Calculated properties

LaAg6F12 (#148) by r²SCAN -> formation enthalpy -1.9 eV atom⁻¹
MgSn3 (P63/mmc) by r²SCAN -> formation enthalpy 0.1 eV atom⁻¹
Fr4As2O5 (#8) by r2SCAN+rVV10 -> formation enthalpy -1.7 eV atom⁻¹
SrRh3BAs (Cmcm) by r²SCAN -> formation enthalpy -0.6 eV atom⁻¹
BaSrCa2Rh (#123) by r²SCAN -> formation enthalpy -0.2 eV atom⁻¹
Sc4MgRh2Ga (#166) by r²SCAN -> formation enthalpy -0.7 eV atom⁻¹
HfZr2NiIr2Ga3 (#38) by r²SCAN -> formation enthalpy -0.9 eV atom⁻¹
Hf5Ru4Ag (P4/mmm) by r²SCAN -> formation enthalpy -0.7 eV atom⁻¹
Li2CaMgCl6 (#146) by r²SCAN -> formation enthalpy -2.3 eV atom⁻¹
Cu3Ag (#12) by r²SCAN -> formation enthalpy 0.1 eV atom⁻¹
ZrAuInGa (#47) by r²SCAN -> formation enthalpy -0.5 eV atom⁻¹
K2Pu2ZrSe6 (C2/m) by r2SCAN+rVV10 -> formation enthalpy -1.7 eV atom⁻¹
Cs6BaI8 (R-3) by r2SCAN+rVV10 -> formation enthalpy -1.8 eV atom⁻¹
BaIrAgIn2 (#123) by r²SCAN -> formation enthalpy -0.3 eV atom⁻¹
PrAuSn (#186) by r²SCAN -> formation enthalpy -0.9 eV atom⁻¹
C24H20Br2N2O4 (#2) by r2SCAN+rVV10 -> formation enthalpy -0.1 eV atom⁻¹
RbCrSn2Cl8 (#2) by r2SCAN+U+rVV10 -> formation enthalpy -1.4 eV atom⁻¹
LiTa3B8 (P6/mmm) by r²SCAN -> formation enthalpy -0.6 eV atom⁻¹
CaBi4Cu3O12 (Im-3) by r²SCAN -> formation enthalpy -1.1 eV atom⁻¹
Sc4Ir3Pt (R-3m) by r²SCAN -> formation enthalpy -1.1 eV atom⁻¹
potassium metaarsenate (#2) by r²SCAN -> formation enthalpy -1.7 eV atom⁻¹
SrSn4Te6 (P1) by r2SCAN+rVV10 -> formation enthalpy -0.5 eV atom⁻¹
FrCr5Se8 (#12) by r²SCAN -> formation enthalpy -1.0 eV atom⁻¹
HgPaI6 (#12) by r2SCAN+rVV10 -> formation enthalpy -0.8 eV atom⁻¹